First-principles data

| compound | space group | functional | remark | result |
|---|---|---|---|---|
| Pd8AuSn2 | Immm | rev-vdW-DF2 | doubtful: it includes the strain energy of another functional's geometry | formation energy -0.23 eV per atom |
| Zn4C4PN7 | P1 | HSE06 | - | calculated band gap 3.75 eV |